Compound & Symmetry & System & Functional & Electron affinity [eV] \\
\hline
AgBSe$_2$ & P$\bar{1}$ & two-dimensional structure, N = 2 layers & rVV10 & 4.41 \\